Simulation summary

normal-density amorphous SiO2 generated by bond switching, reaction Si-O + HBr → Si-Br + H-O of one molecule with one Si-O bond, via the lowest-energy TS located among the bonds studied; PBE0-D3(BJ) on r2SCAN+rVV10 geometries (remark: barely checked against measurements; the glass is a bond-switching model; probably about 0.2 eV too low, to judge by coupled cluster on molecules; the attacked bond doesn't fully break); activation barrier (from the molecule's lowest state beside the bond): 0.45 eV